We ran HSE06-D3(BJ)//r2SCAN+rVV10 on the etch step (*Si)2(*SiH)Si(OH) + H2O(g) → (*Si)(*SiH)Si(OH)2 + *SiH (H2O breaking the Si-Si back bond) on Si(100)-(2×1), with one OH and one H on each dimer, and every OH on the same side of the row (1.18 nm² cell) (remark: not checked against measurements) and found that its pre-reaction adsorption energy, negative for a bound state is -0.66 eV and its reaction energy ΔE_r from the isolated reactants to the product is -0.40 eV. When an O atom (bonded to 2 In and 2 Ga; 2.70 Å from the defect) at an O vacancy holding one H (charge +1; as H on metal; the missing O was bonded to 3 In and 1 Zn; nearest metals In at 2.1 Å, In at 2.3 Å, In at 2.4 Å, Zn at 2.4 Å and Zn at 3.0 Å) in amorphous InGaZnO₄ is calculated with r2SCAN (remark: not checked against measurements; a learned potential made the glass; without the cell's charged background, about 0.2 eV higher per unit of positive charge; with the core hole its sign may differ), the initial-state ΔBE(O 1s) vs. the O mean in the defect-free film is 0.34 eV and the initial-state O 1s core-level shift (CLS) from the same atom's binding energy in the pristine structure is 0.36 eV. When a pair of neutral Mn and Lu atoms in vacuum (minimum-energy electronic state among those found) is calculated with scalar-relativistic r2SCAN, the highest occupied one-electron energy level at an internuclear separation of 1.3 Å is -3.07 eV, the highest occupied one-electron energy level at an internuclear separation of 1.4 Å is -2.68 eV, the highest occupied one-electron energy level at an internuclear separation of 1.5 Å is -3.44 eV, the highest occupied one-electron energy level at an internuclear separation of 1.6 Å is -3.31 eV, the highest occupied one-electron energy level at an internuclear separation of 1.8 Å is -3.11 eV and the highest occupied one-electron energy level at an internuclear separation of 2 Å is -3.57 eV. When a Ga atom (neighbours O at 1.84, 1.85 and 1.93 Å; nearest metal Zn at 2.97 Å; 1.85 Å from the defect) with the most spin in its sphere at an O vacancy (charge +1; the missing O was bonded to 2 Ga and 2 Zn; nearest metals Ga at 1.9 Å, Zn at 2.4 Å, Zn at 2.4 Å, Ga at 2.7 Å and Ga at 3.5 Å) in a-In–Ga–Zn–O with cation ratio In:Ga:Zn = 1:3:6 is calculated with HSE06 on r2SCAN geometries (remark: not checked against measurements; a learned potential made the glass; this method's Ga and In couplings were 30 to 70% too small in two measured radicals; the isotropic part lacks core polarization; this form is never the stable one in HSE06), the ⁶⁹Ga Fermi-contact hyperfine constant is 2535 MHz, the smallest-magnitude principal value of the ⁶⁹Ga hyperfine tensor is 2459 MHz, the ⁶⁹Ga hyperfine coupling A_yy (intermediate-magnitude principal value) is 2460 MHz and the ⁶⁹Ga HFC tensor principal value of greatest magnitude is 2686 MHz. When the reaction RuO4 → RuO3* + O* at a full inhibitor layer of trimethoxy(propyl)silane (bound by Si(nPr)(OMe)3 → SiC5H13O2* + CH3O*; 1.7 per nm²) on pristine TiN(100) (in-plane cell area 1.78 nm²) is calculated with r2SCAN+rVV10 (remark: an unconfirmed saddle; other bonds change too), the d_TS(Ru–O), reacting atoms is 3.49 Å and the d_TS(O–Ti), reacting atoms is 2.20 Å. When a C atom (bonded to O and 2 C) of intact adsorbed acetone on surface of dried amorphous SiO₂, with exposed Si atoms under strain and 1.4 free OH per square nanometre (at a coverage of 0.69/nm²) is calculated with r2SCAN ΔSCF on r2SCAN+rVV10 geometries (remark: not checked against measurements; one small patch, and a learned potential made the glass; the surface is metastable, as it has a lower form; at best metastable, as a reacted form is lower; less sure, as electrons probably drifted into a level that the hole pulls down), the core-level C 1s binding-energy shift (relative to C bonded to O and 2 C in gaseous acetone) is 1.11 eV and the final-state (screening) part of the C 1s shift (relative to C bonded to O and 2 C in gaseous acetone) is -1.88 eV. When an F atom (bonded to Al of the surface; F-surface Al 1.64 Å) of reacted MoF6 (split into F4Mo (on Al and O) and 2 × F (on Al)) on clean α-Al₂O₃(0001) (at a coverage of 0.73/nm²) is calculated with PBEsol ΔSCF on r2SCAN+rVV10 geometries (remark: its lab check passed, but had no case like this; other products may be lower), the E_B(F 1s) (adsorbate-free surface E_vac = 0, calibrated to one experimental line) is 689.46 eV. When surface-bound Rh(C₂H₄)₂(acac) on Rh(111) (acac: acetylacetonate) is calculated with detailed balance with unit sticking on r2SCAN+rVV10//rev-vdW-DF2 (remark: the same calculation in rev-vdW-DF2 missed its lab check on binding energies; the slab's lower magnetic state isn't used), the log10 of the desorption rate constant in s⁻¹ at 200 °C is -13.2, the log10 of the desorption rate constant in s⁻¹ at 300 °C is -7.4 and the log10 of the desorption rate constant in s⁻¹ at 400 °C is -3.3. We ran ωB97M-V/SMD//B3LYP-D4 on aqueous-phase Si–N bond breaking by HF in silicon nitride modeled by the Si(NH₂)₂(OH)-N(SiH₃)₂ cluster (3 additional explicit water molecules, 1 M etchant, associative pathway, not the lowest path found) (remark: this method missed its lab check; ωB97M-V's Si-N barriers are far below those from measured etch rates) and found that its largest free energy barrier at 25 °C measured from the reactants or any preceding minimum is 86.3 kJ mol⁻¹. We ran LAK + Landauer transport on the Σ3 (110)/(114)[1-10] asymmetric tilt grain boundary in CsCl-type RhAl (remark: the same calculation in r2SCAN missed its lab check on pure metals' clean boundaries) and found that its AR is 4.46 fΩ m², its mean electron reflectance with the (110) grain as the incident side is 63.4 %, its mean electron reflectance with the (114) grain as the incident side is 66.5 % and its specific Landauer conductance (per unit area) is 0.1458 ×10¹⁵ S/m². When aqueous-phase Ge–O bond scission by HF + H₃O⁺ in the GeO₂ model cluster GeCl₃-OGeH₃ (associative mechanism, 3 additional explicit waters, preformed etchant complex at 1 mol/L) is calculated with PBE0-D3(BJ)/SMD//B3LYP-D4 (remark: this method missed its lab check; in ωB97M-V/SMD it lies below a neighboring minimum, so is no barrier from that side), the Gibbs free energy of the second transition state (H transfer) relative to the separated reactants at 25 °C is 40.4 kJ mol⁻¹. We ran RPBE//rev-vdW-DF2 on H₂* + O* → OH* + H* on Mo(110) (10.7 O/nm² precoverage) (slab cell with a surface area of 1.12 nm²) (remark: the layer has a lower arrangement that the search missed; the layer rearranges into a higher form than its reference, and a lower one may exist) and found that its reaction barrier referenced to the separately adsorbed reactants is 1.51 eV. When a Ga atom (with a share of the trapped electrons; neighbours O at 1.91, 1.92 and 1.94 Å; nearest metal Ga at 2.40 Å; 2.02 Å from the defect) at an O vacancy holding one H (charge -1; as H on metal; the missing O was bonded to 2 Ga and 1 Zn; nearest metals Ga at 1.3 Å, Ga at 2.0 Å, Zn at 2.1 Å, Ga at 3.1 Å and Ga at 3.3 Å) in a-Ga-Zn-O (cation ratio Ga:Zn = 2:1) is calculated with r2SCAN (remark: such values missed their lab check; a learned potential made the glass; metals trap two of the electrons, and in HSE06 such forms are almost never as stable as charge +1), the ⁷¹Ga quadrupolar coupling constant C_Q is -18.2 MHz and the η_Q is 0.56. When monoclinic (P21/c) Hf0.5Zr0.5O2 (clamped to the polar phase's (011) plane at +1% biaxial strain, in its own lowest orientation, one quasi-random Hf16Zr16O64 cell) is calculated with r2SCAN+rVV10, the effective coordination number of Hf is 6.4, the average bond length l_av of Hf is 2.118 Å, the effective coordination number of Zr is 6.4, the average bond length l_av of Zr is 2.129 Å, the effective coordination number of O is 3.3 and the average bond length l_av of O is 2.124 Å. When vacancy-assisted Na migration in TaSi₂ (space group P6₂22, No. 180) (Si-site substitutional–vacancy pair, vacancy also on the Si site) is calculated with RPBE on r2SCAN geometries (remark: not checked against measurements; activation energies built on it missed their lab check), the migration barrier E_m (∥ [001]) is 1.36 eV, the upper limit on the migration energy for diffusion in all three dimensions is 1.53 eV and the energy of the highest solute–vacancy exchange transition state above the lowest-energy solute–vacancy pair is 0.09 eV. When an ordered monolayer of the amine C4H11N (R-NH2 → RNH2*, R = butyl) on clean (001) surface of monoclinic HfO₂ is calculated with r2SCAN+rVV10 on rev-vdW-DF2 geometries (remark: this kind of calculation missed its lab check; at one density or more, includes a rearrangement of the surface), the energetically most favourable coverage on a per-molecule basis, of 2.53 and 3.79 is 2.53 molecules/nm². When one H2O molecule in organosilicate glass (SiCOH) with two methyl groups to three Si (modelled as Si27C18O45H54) is calculated with transition-state theory on r2SCAN+rVV10 (remark: not checked against measurements; the glass is a bond-switching model; may hold only below about 10^5 Pa; uncertain by an order of magnitude or more; a real film may be far more permeable; in some cells a lower path may be missing, or the top is approximate, as no saddle converged), the log10 of the permeability coefficient in mol/(m·s·Pa) at infinite dilution and 25 °C, median over 5 simulation cells is -13.3. We ran r2SCAN+rVV10//rev-vdW-DF2 on the CCHCC/Ru(101̄5) adsorption system (remark: the same calculation in rev-vdW-DF2 missed its lab check) and found that its reaction energy of formation from gaseous CH₄ and gaseous H₂ is 4.63 eV. We ran B2GP-PLYP-D3(BJ)//ωB97X-D3(BJ) on the gas-phase dissociative electron attachment e⁻ + SnCl2(NCMe) → SnCl(NCMe)⁻ (as loosely held pieces) + Cl (NCMe: acetonitrile) (remark: not checked against measurements) and found that its thermodynamic threshold (T = 0 K) is 2.74 eV. We ran vdW-DF2 on ZrCl₄ on the (0001) surface of θ-TaN with a full NH layer in the positions of the next N (undissociated, 1.12 molecules/nm²) (remark: an idealized termination) and found that its d_min(Zr_ads-N_surf) is 2.41 Å. When an O atom (bonded to 2 In and 1 Ga; 2.65 Å from the defect) at an O vacancy holding one H (charge -1; as H on metal; the missing O was bonded to 4 In; nearest metals In at 2.0 Å, In at 2.1 Å, In at 2.2 Å, In at 2.8 Å and Ga at 3.3 Å) in a-In-Ga-O (cation ratio In:Ga = 1:2) is calculated with LAK on r2SCAN geometries (remark: such values missed their lab check; a learned potential made the glass; metals trap two of the electrons, and in HSE06 such forms are almost never as stable as charge +1), the ¹⁷O C_Q is 4.51 MHz. When Fe substituting for Cd at the I2 intrinsic stacking fault on (0001) in CdSe (space group P6₃mc, No. 186) (in the q = +1 charge state) is calculated with r2SCAN, the μ(Fe) at the nearest site to the fault plane is 3.79 μB and the local magnetic moment on Fe in the bulk-like region away from the fault is 3.79 μB. We ran HSE06 on interstitial C in β-Ga2O3 (space group C2/m) (net spin 0 μB at charge 0 and 1 μB at charge -1, in a metastable form at charge 0) (remark: a lower electronic state was found; such values missed their lab check) and found that its relaxation energy in charge state 0, from the equilibrium geometry of charge state -1 is 1.74 eV. When gas-phase negative ion formation via e⁻ + SiF₂(OH) → SiF(OH)⁻ + F is calculated with r2SCAN-D4//ωB97X-D3(BJ) (remark: not checked against measurements), the thermodynamic threshold (T = 0 K) is 4.66 eV. When the gas-phase reaction Al(hfac)I2 → AlI2 + hfac (hfac: hexafluoroacetylacetonate) is calculated with r2SCAN-D4//PBE0-D3(BJ) (remark: not checked against measurements), the molar reaction enthalpy at 298 K is 535.3 kJ mol⁻¹. We ran PBE0-D3(BJ)//ωB97X-D3(BJ) on the gas-phase dissociative ionization e⁻ + Co(MeCp)H → Co(MeCp)⁺ + H + 2 e⁻ (remark: not checked against measurements) and found that its thermodynamic threshold (T = 0 K) is 9.44 eV. When an isolated pair of neutral Na and Tc atoms (lowest electronic state found, the interaction energy over the bare nuclei's repulsion) is calculated with scalar-relativistic r2SCAN (remark: not checked against measurements; r2SCAN's free Tc atom has a configuration that isn't the lowest in CCSD(T)), the screening function of the repulsive pair potential at 2.4 Å is -0.000162. When the homogeneous gas reaction in which MoF₆ and SiH₂Cl₂ swap ligands to yield MoClF₅ and SiH₂ClF is calculated with CCSD(T)//ωB97X-D3(BJ) (remark: not checked against measurements; its basis overbinds saddles with such heavy atoms, so the barrier is probably too low), the activation enthalpy at 298 K relative to the separated reactants on the singlet surface is 104.4 kJ mol⁻¹. We ran r2SCAN on copper interstitial in amorphous Na₂Si₂O₅ (charge state +1, averaged over the lowest-energy site in each cell) (remark: this method missed its lab check; a learned potential made the glass) and found that its shortest interatomic distance from Cu is 1.81 Å. When the gas-phase dissociation TiCl4(SMe2)⁺ (in loosely held pieces) → TiCl3(SMe2)⁺ + Cl is calculated with ωB97M-V//ωB97X-D3(BJ) (remark: not checked against measurements), the D(0 K) is 1.75 eV. When a Hf atom (in H4HfN2; bonded to 2 N, and to 4 N of the surface) of the adsorbed product of the step N-H* + N-Hf(NH2)3* → (N)2Hf(NH2)2* + NH3 (earlier: HfCl4 binds at N-H and loses Cl as HCl, then NH3 replaces the grafted group's Cl with NH2, releasing HCl (three times)) on β-Si3N4(0001) with 6.0 NH2 and 6.0 NH per nm² (coverage 0.67 per nm²) is calculated with PBEsol ΔSCF on r2SCAN+rVV10 geometries (remark: not checked against measurements; the product may have lower forms; less sure for a transition metal in a compound), the ΔBE(Hf 4f7/2) vs. gas-phase HfCl₄ (reference Hf bonded to 4 Cl) is -4.81 eV. When the O-B pair (Oᵢ–B_C) in 4H-SiC (space group P6₃mc, No. 186) (4H polytype, charge 0, spin 1/2, on the hexagonal site of C, about Cs symmetry, nucleus: Si with 1 O at 1.85 Å, 3 C at 1.86 to 1.91 Å and 1 B at 2.09 Å, 2.09 Å from the atom with the most spin) is calculated with PBEsol on HSE06 geometries (remark: this charge is never the stable one; the isotropic part lacks core polarization), the ²⁹Si Fermi contact term is -57.4 MHz and the axial component b of the ²⁹Si hyperfine tensor (A∥ = a + 2b) is -16.1 MHz.